{"compound": "FeNi₃(110)/ZnWO₄(110) Schottky contact", "method": "r²SCAN+rVV10 with HSE06 band edges", "remark": "this method failed a lab check: a barrier's change between two metals on one substrate", "electron barrier [eV]": 0.535, "hole barrier [eV]": 3.81}
{"compound": "LaRh(010)/Cu₃NbS₄(110) Schottky contact", "method": "r²SCAN+rVV10 with HSE06 band edges", "remark": "this method failed a lab check: a barrier's change between two metals on one substrate", "electron barrier [eV]": 0.634, "hole barrier [eV]": 1.94}